Calculated properties

Calculations on gaseous Fe(chd)(CO)3 (chd: 1,3-cyclohexadiene) with PBE0-D3(BJ) yield a shortest Fe-C distance (centre to ligand) of 1.754 Å, a longest Fe-C distance (centre to ligand) of 2.087 Å, an intrinsic atomic orbital charge on the central Fe of 0.64 e and a Bader charge on the central Fe of 0.75 e.